First-principles data

A thin film exposing the (101) face of RuNiSi4 (slab thickness ca. 13 Å, Miller indices {111} in the underlying cubic lattice, Ge substitution at the outermost Si positions) was studied in vdW-DF-cx, where its density of electronic states g(E) within roughly 0.2 eV on either side of the Fermi level equals 0.299 states/eV per atom.
Within GGA-PBEsol, orthorhombic cadmium orthosilicate [Pbam] is found to have a ΔEf of -1.76 eV per atom.
Within r²SCAN+D4, the (100) surface of Cd2ZnS2Se [I-4m2] (6.1 Å film) (remark: doubtful: it includes the strain energy of another functional's geometry) is found to have a surface energy per unit area of 0.55 J/m^2.
A (110)-oriented surface of L10 NiFe [P4/mmm] (7.0 Å thin film) was studied in GGA-PBEsol, where its density of electronic states g(E) within roughly 0.2 eV on either side of the Fermi level equals 1.024 states/eV per atom, its spin polarization near EF equals -68.85 % and its maximum spin magnetic moment on a single atom equals 2.882 Bohr magnetons.
Within GGA-PBEsol, trigonal Ir2AlSi2 [P-3m1] is found to have a ΔEf of -0.65 eV per atom.
A (110)-oriented surface of cubic Sc2ZnAl [Fm-3m] (9.4 Å thin film) was studied in BLYP (remark: doubtful: it includes the strain energy of another functional's geometry), where its surface energy per unit area equals 1.10 J/m^2.
Within GGA-PBEsol, ZnSnN2 [P-6m2] is found to have an atomic volume of 12.8 Å³/atom.
Within r²SCAN+D3(BJ)-ATM, a Ta substitutional on Ti in monoclinic ordered Hf0.25Zr0.25Ti0.5Si2 [Cm] (with 12.5% tantalum) is found to have a density of electronic states g(E) within roughly 0.4 eV on either side of the Fermi level of 0.284 states/eV per atom.
Within PW91, a S substitutional on P in orthorhombic niobium monophosphide [Fdd2] (+0.75% equibiaxial strain parallel to (110), S doping level 25%) is found to have a calculated E_LUMO − E_HOMO of 0.000 eV.
A neutral native P interstitial in trigonal ordered In0.25Al0.75P [P3m1] (calculated in a cell of 32 atoms) was studied in LDA (remark: doubtful), where its total magnetic moment per cell equals 0.097 Bohr magnetons and its maximum spin magnetic moment on a single atom equals 0.032 Bohr magnetons.
Within GGA-PBEsol, a neutral Cu vacancy in trigonal Al2Cu [P-3m1] (calculated in a cell of 27 atoms) is found to have a mean outward relaxation of the nearest neighbours around the defect of 0.007 Å and a maximum atomic displacement in the host lattice of 0.088 Å.
Within PBE+D3(BJ), a 2D sheet of monoclinic arsenic(III) selenide [P21/c] (2 monolayers) is found to have an ionisation energy of 5.08 eV.